HSE06 ΔSCF on r2SCAN geometries gives a Ga atom (neighbours O at 1.81, 1.86, 1.86 and 1.88 Å; nearest metal Ga at 3.12 Å) in amorphous InGaZnO4 of low density (4.75 g/cm³) (defect-free, quenched sample 1) (remark: not checked against measurements; a learned potential made the glass) a XPS chemical shift ΔE_b of the Ga 2p level relative to its mean in the defect-free film of 0.00 eV.